Computed values

Calculations on ordered GaSe0.5S0.5 in P3m1, no. 156 with HSE06@PBE yield a calculated energy gap of 1.9 eV. Calculations on SnPtS4 in P3m1, no. 156 with GLLB-SC yield an electron effective mass m* of 0.57 m₀. With EAM (force field), we obtain for CoAgNi in P3m1 (-1.5% uniaxial strain along [0001]) an elastic strain energy of 1.623 meV/atom and a longitudinal stress in uniaxial tension (+) or compression (−) of -2.606 GPa. Calculations on B2NP in P3m1, no. 156 with GFN1-xTB (tight binding) yield an electron effective mass m* of 0.74 m₀. Calculations on TiTeSe4 in Cmmm, no. 65 (P = 1.5 GPa) with GGA-PBEsol yield a mean density of states in a window of roughly ±0.2 eV centred on EF of 0.309 states/eV per atom. With PET-MAD-S 1.6 (machine-learned potential), we obtain for fcc Pd a G_Hill of 38.99 GPa, a Hill Young's modulus EH of 108.9 GPa, a c11 of 199.1 GPa, a c12 of 162.1 GPa, a c44 of 63.90 GPa and a ν_VRH of 0.396. Experimentally, it has a shear modulus of 48.3 GPa, a Young's modulus of 117 GPa (99.5% purity), a C11 of 234 GPa, a C12 of 177.1 GPa (single crystal, 293 K, ultrasonic), a C44 of 72 GPa (single crystal) and a Poisson's ratio of 0.394 (fcc, 298 K, annealed). Calculations on WMo7N8 in P2/m (-0.5% biaxial strain in the (100) plane) with GGA-PBE yield a lattice parameter along the a axis of 4.975 Å, a unit-cell parameter b of 2.843 Å, a unit-cell edge length c of 11.35 Å, a theoretical density of 10.01 g/cm^3, an average nearest-neighbor distance of 2.169 Å and a shortest Mo–neighbor distance in the first coordination shell of 2.166 Å. Calculations on a 2D form of HfS2 with DFT-LDA yield an EA of 5.4 eV. With PBE0, we obtain for ordered In0.5Ga0.5Sb0.75P0.25 in R3m, no. 160 a calculated minimum direct energy gap of 0.503 eV. With EAM (force field), we obtain for L12 PdAu3 in Pm-3m a lowest optical phonon frequency at Γ (imaginary shown as negative) of 84.91 cm⁻¹. With TPSS, we obtain for RuVO4 in Cmmm, no. 65 (+1% biaxial (001) strain at constant perpendicular cell length) a mean density of states in a window of roughly ±0.2 eV centred on EF of 0.547 states/eV per atom. Calculations on In3AuSn in Cm, no. 8 (-2.4% (001) biaxial strain) with GGA-PBEsol yield a mean density of states in a window of roughly ±0.2 eV centred on EF of 0.385 states/eV per atom and a mean in-plane stress (negative in compression) of -0.900 GPa.